First-principles data

La4Au3Li in Pmm2 / DFT (r2SCAN) / volume 28.0 Å³/atom
Ir₁₂Sc₃V in Im3̄m, cubic / PET-OMat-S (machine-learned potential) / volume 15.0 Å³/atom
Sr4Au6AlGa in Fmm2 / DFT-PBEsol / volume 24.5 Å³/atom
ordered AgGaSe₀.₇₅S₁.₂₅ in P1, triclinic / DFT (r2SCAN) / volume 22.8 Å³/atom